GaCuSSe (space group P3m1, trigonal) by PET-OMat-S (machine-learned potential) -> volume 21 Å³ per atom
HfZrO4 (space group P21) by SevenNet-l3i5 (machine-learned potential) -> volume 12 Å³ per atom